| compound | space group | case | theory | remark | surface energy per unit area [J/m2] |
|---|---|---|---|---|---|
| (112̄0)-oriented ordered In₀.₂₅Al₀.₇₅N surface | #160 | 8.0 Å thick film | HSE06 | - | 1.8 |
| (112̄0)-oriented CuGePS surface | #160 | 9.3 Å thick film | SOGGA | doubtful: it includes the strain energy of another functional's geometry | 0.7 |